Formula	Case	Theory	Remark	Result
Al at the Σ3 symmetric tilt boundary with (112) boundary plane and [1-10] tilt axis in fcc Cu	on a Cu site at a distance of 2.0 Å from the grain boundary plane, 1 solute atom per 0.63 nm² of boundary	DFT (r2SCAN)	this method missed its lab check	E_seg relative to a substitutional site in bulk Cu (negative if bound) 0.04 eV
Sn at the Ta-terminated Cu(111)/B1-TaN(111) coincidence interface	solute coverage 1 atom per 0.72 nm², 13:9 coincidence cell, 13.9° rotation, TaN strained -2.3% and -2.3%	DFT-PBEsol	not checked against measurements; an idealized interface, with no sites tried inside the TaN; the partner has distorted	ΔE_seg for the most stable segregation site, bulk Cu substitutional reference (negative = attractive) -0.35 eV
chlorine at the coincidence-lattice interface of copper (111) with the (0001) face of β-phase Si3N4	solute coverage 1 atom per 0.50 nm², 9:1 coincidence cell, 0° rotation, Si3N4 strained -0.3% and -0.3%	DFT-PBEsol	not checked against measurements; an idealized interface, with no sites tried inside the Si3N4	ΔE_seg for the most stable segregation site, bulk Cu substitutional reference (negative = attractive) -1.24 eV
Ag at the coincidence interface of Cu(001) with TiN(001)	substituting on the most compressed Cu site, one solute atom per 0.83 nm², matched at 13:9 surface cells, rotated by 33.7°, TiN strained by 1.5% and 1.5%	DFT (r2SCAN)	not checked against measurements; an idealized interface, with no sites tried inside the TiN	E_seg relative to a substitutional site in bulk Cu (negative if bound) -0.10 eV
Pd at the metal/ceramic-type coincidence boundary joining Cu(111) to the Si-terminated (111) face of 3C-SiC	solute coverage 1 atom per 0.72 nm², 13:9 coincidence cell, 13.9° rotation, SiC strained -1.4% and -1.4%	DFT-PBEsol	not checked against measurements; an idealized interface, with no sites tried inside the SiC	ΔE_seg for the most stable segregation site, bulk Cu substitutional reference (negative = attractive) -0.23 eV